First-principles data

crystal	symmetry	case	method	remark	result	experiment
Hf₆NiGe₂	P6̄2m, no. 189	-	LDA (VWN)	-	near-Fermi-level density of states (DOS, window half-width ≈ 0.2 eV) 0.969 states/eV per atom	-
MnP	Cmcm, no. 63	-	r²SCAN	-	near-Fermi-level density of states (DOS, window half-width ≈ 0.2 eV) 0.665 states/eV per atom; mean carrier speed at the Fermi energy 2.063 10⁵ m/s	-
Zr₂ZnAl	I4/mmm, no. 139	-	HSE	-	near-Fermi-level density of states (DOS, window half-width ≈ 0.2 eV) 0.616 states/eV per atom; mean carrier speed at the Fermi energy 4.338 10⁵ m/s	-
MnGeAl	P4/nmm	on the lattice of MnCoAl	r²SCAN	-	near-Fermi-level density of states (DOS, window half-width ≈ 0.2 eV) 0.477 states/eV per atom	-
InGa₂AuAs₄	Pmm2, no. 25	-	GGA-PBEsol	-	near-Fermi-level density of states (DOS, window half-width ≈ 0.2 eV) 0.325 states/eV per atom	-
Mg2ScPd2	C2/m	+0.8% uniaxial strain along [001]	MS-B86bl	-	near-Fermi-level density of states (DOS, window half-width ≈ 0.2 eV) 0.490 states/eV per atom; strain energy 0.089 meV per atom; uniaxial stress (tension positive) 0.162 GPa	-
VPt	P4/mmm	-2% biaxial strain in the (001) plane	LAK	-	near-Fermi-level density of states (DOS, window half-width ≈ 0.2 eV) 0.602 states/eV per atom; mean carrier speed at the Fermi energy 5.137 10⁵ m/s; strain energy 19.28 meV per atom; average in-plane stress (tensile positive) -10.81 GPa	-
hexagonal HfB₂	-	-3% uniaxial deformation along [112̄0]	GGA-PBEsol	-	near-Fermi-level density of states (DOS, window half-width ≈ 0.2 eV) 0.090 states/eV per atom; strain energy 17.12 meV per atom; uniaxial stress (tension positive) -19.14 GPa	-
CoPb₂	I4/mcm, no. 140	at the lattice parameters of CoSn₂	r²SCAN	-	near-Fermi-level density of states (DOS, window half-width ≈ 0.2 eV) 0.540 states/eV per atom	-
Zr₂Si	I4/mcm, no. 140	-	mBEEF	-	near-Fermi-level density of states (DOS, window half-width ≈ 0.2 eV) 0.462 states/eV per atom	-
CoGe₂	Pnnm, no. 58	-	HSE	-	near-Fermi-level density of states (DOS, window half-width ≈ 0.2 eV) 0.281 states/eV per atom	-
Ti₃Ir₂Pt	P4/mmm, no. 123	biaxial ε_∥ = +1.2%, (001) plane	mBEEF	-	near-Fermi-level density of states (DOS, window half-width ≈ 0.2 eV) 0.936 states/eV per atom; average in-plane stress (tensile positive) 4.468 GPa	-
HfNb₃CN₃	Pm3̄m, no. 221	-	HSE	-	near-Fermi-level density of states (DOS, window half-width ≈ 0.2 eV) 0.425 states/eV per atom; Voigt–Reuss–Hill shear modulus 172.1 GPa; isotropic Young's modulus in the Voigt–Reuss–Hill (VRH) scheme 438.6 GPa; C11 627.4 GPa; C12 172.4 GPa; C44 142.6 GPa	-
BaNi₃	R3̄m, no. 166	-1% uniaxial deformation along [0001]	DFT-LDA	-	near-Fermi-level density of states (DOS, window half-width ≈ 0.2 eV) 0.846 states/eV per atom; mean carrier speed at the Fermi energy 2.898 10⁵ m/s; strain energy 0.903 meV per atom; uniaxial stress (tension positive) -1.351 GPa	-
MoPt₂	Fd3̄m, no. 227	-	WC	doubtful	near-Fermi-level density of states (DOS, window half-width ≈ 0.2 eV) 0.607 states/eV per atom	-
CaLaAuCu	P3m1, no. 156	-	GGA-PBEsol	-	near-Fermi-level density of states (DOS, window half-width ≈ 0.2 eV) 0.903 states/eV per atom; mean carrier speed at the Fermi energy 2.836 10⁵ m/s; Voigt–Reuss–Hill shear modulus 21.91 GPa; isotropic Young's modulus in the Voigt–Reuss–Hill (VRH) scheme 58.35 GPa; C11 81.39 GPa; C12 44.70 GPa	-
La₂IrRh	Fm3̄m, no. 225	-	r²SCAN	-	near-Fermi-level density of states (DOS, window half-width ≈ 0.2 eV) 0.506 states/eV per atom; polarization-averaged intraband plasma energy 3.265 eV; direction-averaged ρλ 24.48 10⁻¹⁶ Ω m²	-
TaZnAl	P4/nmm	on the lattice of TaAuAl	HSE	-	near-Fermi-level density of states (DOS, window half-width ≈ 0.2 eV) 0.365 states/eV per atom	-
AgF₂	P2₁/c, no. 14	-	GGA-PBEsol	-	near-Fermi-level density of states (DOS, window half-width ≈ 0.2 eV) 0.440 states/eV per atom	-
WIrO4	Cmmm	-	HSE	-	near-Fermi-level density of states (DOS, window half-width ≈ 0.2 eV) 0.114 states/eV per atom	-
VO2At	Cmcm	-	rVV10	-	near-Fermi-level density of states (DOS, window half-width ≈ 0.2 eV) 0.331 states/eV per atom; degree of spin polarisation around E_F 53.32 %; largest local spin magnetic moment μ_spin 0.795 Bohr magnetons	-
HfNb5	C2/m	-	GGA-PBEsol	-	near-Fermi-level density of states (DOS, window half-width ≈ 0.2 eV) 1.435 states/eV per atom; Voigt–Reuss–Hill shear modulus 31.12 GPa; isotropic Young's modulus in the Voigt–Reuss–Hill (VRH) scheme 87.83 GPa; ν_VRH 0.411; longitudinal sound velocity v_l (polycrystalline) 4.577 km/s; transverse sound velocity v_t of the polycrystalline aggregate 1.778 km/s	-
Fe3Al	Fm-3m	-	DFT-LDA	-	near-Fermi-level density of states (DOS, window half-width ≈ 0.2 eV) 0.951 states/eV per atom; mean carrier speed at the Fermi energy 2.392 10⁵ m/s; degree of spin polarisation around E_F -52.75 %; largest local spin magnetic moment μ_spin 2.430 Bohr magnetons	ordered moment = 1.46 μB (D03, for Fe, 298 K, A site, neutron diffraction)
TaNb₃AsBi₃	Pmm2, no. 25	ε = +2.4% along [010], all other strain components zero	r2SCAN+SOC	-	near-Fermi-level density of states (DOS, window half-width ≈ 0.2 eV) 0.282 states/eV per atom	-